Computed values

rev-vdW-DF2 run on the reaction Ru(tmm)(CO)3* → Ru(CO)3* + tmm* on Ru(0001) precovered with 10.1 H per nm², 1.59 nm² cell, tmm: trimethylenemethane (remark: this method missed its lab check on clean surfaces' barriers; the search may have missed a lower arrangement of the layer; DFT didn't follow the whole path; the clean surface's value is doubtful) finished: energy of the transition state less that on the clean surface, both relative to the gas = 0.71 eV